compound, space group, method, remark, result
Al4FeIr2, R-3m, r²SCAN, -, ΔE_f -0.74 eV per atom
Ni2SnSr, R-3m, r²SCAN, -, reflectance at a wavelength of 450 nm 49 %; reflectance at a wavelength of 550 nm 45 %; reflectance at a wavelength of 633 nm 41 %; reflectance at a wavelength of 650 nm 42 %
Cu2GdLaO2Te2, P4mm, r²SCAN, -, VB1–VB2 splitting in the spin channel of the VBM 0.00 eV
MgNbSc2, P4/mmm, r²SCAN, -, partial DOS of Sc 3d states at E_F per eV and Sc atom 1.15; partial DOS of Nb 4d states at E_F per eV and Nb atom 1.10
CoPd2S4, Imma, r²SCAN, -, bulk elastic modulus 120 GPa
Ce8MnS17, C2/m, r²SCAN, -, worst-axis ρ_0λ 853 ×10⁻¹⁶ Ω m²; degree of spin polarization of the current 100 %
BaO8Pd4, R-3m, r²SCAN, -, electron eff. mass (ab plane) 4.5 m_0; conduction-band effective mass along c 25 m_0
Ag2Ba8InPt, P2/m, r²SCAN, -, ΔE_f -0.31 eV per atom
Ce9YO20, P-1, r²SCAN, -, mean Bader atomic volume of cerium 14.9 Å3; mean Bader atomic volume of yttrium 12.1 Å3; mean Bader atomic volume of oxygen 12.7 Å3
VSbO2Br, P21/m, r2SCAN+U, -, magnetic moment 0.00 Bohr magnetons per atom
AsCrO5Sr, C2/c, r2SCAN+U, -, "c-axis hole mass m_h,c 1.2 m_0; hole effective mass perpendicular to the bc plane 22 m_0"
Ag2Pd3Pt, P21/m, r²SCAN, -, density of states at the Fermi level 0.93 per eV per atom
CuReF6, Cc, r²SCAN, -, cell volume per atom 12.5 Å3/atom
CsGa3, I-4m2, r²SCAN, -, calculated E_g 0.32 eV
C16H10, P21/c, r2SCAN+rVV10, -, m_n* at 30° to the bc-plane normal 0.63 m_0; electron effective mass along b 2.7 m_0; electron m* at 8° relative to [10−1] 6.6 m_0
C18H24CuN2O12, P-1, r2SCAN+rVV10, -, elastic shear modulus 7.6 GPa; tensile modulus 20.3 GPa; Poisson ratio (ν) 0.35; ρ_calc 1.75 g/cm^3; bulk modulus under hydrostatic loading 16.8 GPa; A^U 9.1
AuBaGa, P-6m2, r²SCAN, "metallic, and in good metals electrons carry most of the heat", Pugh ratio (K/G) 2.78; longitudinal sound velocity v_L 2.98 km s⁻¹; transverse elastic wave velocity v_t 1.47 km s⁻¹; Debye sound velocity v_D 1.65 km s⁻¹; Debye temperature (Θ_D) 161 K; κ_min 0.35 W/mK
YZrNi2, Amm2, r²SCAN, -, ε_2 at 0.5 eV excluding the intraband (Drude) term 68; ε_2 at 0.75 eV excluding the intraband (Drude) term 45; ε_2 at 1 eV excluding the intraband (Drude) term 29; ε_2 at 1.25 eV excluding the intraband (Drude) term 26; ε_2 at 1.5 eV excluding the intraband (Drude) term 27; ε_2 at 2 eV excluding the intraband (Drude) term 20
Al2GeLaPd, I4mm, r²SCAN, "metallic, and in good metals electrons carry most of the heat", Pugh ratio (K/G) 1.77; longitudinal sound velocity v_L 5.19 km s⁻¹; transverse elastic wave velocity v_t 2.95 km s⁻¹; Debye sound velocity v_D 3.28 km s⁻¹; Debye temperature (Θ_D) 359 K; κ_min 0.84 W/mK
Ba2HO3Y, P4/nmm, r²SCAN, -, electron eff. mass (ab plane) 0.57 m_0; conduction-band effective mass along c 7.8 m_0
MnCrAsO6, P42nm, r2SCAN+U, -, principal EFG component V_zz at the Mn site -0.82 ×10²¹ V/m²; EFG asymmetry parameter η at the Mn site 0.87; magnitude of the Mn quadrupole coupling constant 6.51 MHz; max. NQR freq. (Mn) 1.76 MHz; principal EFG component V_zz at the Cr site 0.67 ×10²¹ V/m²; EFG asymmetry parameter η at the Cr site 0.64
Na2SSe2Zr, C2/m, r2SCAN shifted to the HSE06 gap, -, "n (λ = 589 nm, E nearly ⊥ ab) 2.67; refractive index for 589 nm light polarised parallel to the b-axis 2.89; n (λ = 589 nm, E at 7° to a) 3.00"
AgAsCoO4, I-4, r2SCAN+U, -, electron DOS effective mass 0.23 m_0; N_C (300 K) 2.8e+18 cm⁻³; CB1–CB2 separation within the CBM spin channel 4.99 eV; ΔE from CBM to opposite-spin CBM 0.18 eV; m_h 4.7 m_0; m_dh* 5.5 m_0
Bi2MnPd9, P4/mmm, r²SCAN, -, elastic stiffness C11 203 GPa; elastic stiffness C12 123 GPa; elastic stiffness C13 123 GPa; elastic stiffness C33 192 GPa; elastic stiffness C44 60.8 GPa; elastic stiffness C66 60.2 GPa
Al4Pt3SiY2, P-4m2, r²SCAN, -, electronic density of states N(E_F) with SO coupling 0.54 per eV per atom; atomisation energy per atom including spin-orbit effects 5.29 eV per atom
Fe8Nb3Pt, P3m1, r²SCAN, -, elastic stiffness C11 302 GPa; elastic stiffness C12 122 GPa; elastic stiffness C13 97.0 GPa; elastic stiffness C33 288 GPa; elastic stiffness C44 67.9 GPa; elastic stiffness C14 -1.0 GPa
Rb3PuV2O8, P-3m1, r²SCAN, -, VB1–VB2 splitting in the spin channel of the VBM 0.02 eV; energy spacing ΔE between the α- and β-spin valence-band tops 2.96 eV
CLa4O3, P2/c, r²SCAN, -, worst-axis ρ_0λ 19.5 ×10⁻¹⁶ Ω m²
Y4PdGa3, Pmm2, r²SCAN, "metallic, and in good metals electrons carry most of the heat", Pugh ratio (K/G) 2.76; longitudinal sound velocity v_L 4.30 km s⁻¹; transverse elastic wave velocity v_t 2.13 km s⁻¹; Debye sound velocity v_D 2.39 km s⁻¹; Debye temperature (Θ_D) 248 K; κ_min 0.58 W/mK
Ba2CeLi2S5, C2/m, r²SCAN, -, electron DOS effective mass 28 m_0; N_C (300 K) 3.8e+21 cm⁻³; energy separation between the two lowest conduction bands 0.00 eV; m_h 2.6 m_0; m_dh* 3.9 m_0; effective valence band density of states (300 K) 2e+20 cm⁻³
Ge3La2NiRh4, P-4m2, r²SCAN, "metallic, and in good metals electrons carry most of the heat", Pugh ratio (K/G) 3.26; longitudinal sound velocity v_L 4.76 km s⁻¹; transverse elastic wave velocity v_t 2.22 km s⁻¹; Debye sound velocity v_D 2.50 km s⁻¹; Debye temperature (Θ_D) 283 K; κ_min 0.74 W/mK
Co2In9Sr, P6/mmm, r²SCAN, -, reflectance at a wavelength of 450 nm 65 %; reflectance at a wavelength of 550 nm 60 %; reflectance at a wavelength of 633 nm 62 %; reflectance at a wavelength of 650 nm 63 %